DFT results

Calculations on EuPdIn (space group P-62m) with r2SCAN meta-GGA yield an elastic constant C11 of 100 GPa, an elastic constant C12 of 47.6 GPa, an elastic constant C13 of 57.7 GPa, an elastic constant C33 of 86.3 GPa and an elastic constant C44 of 35.7 GPa.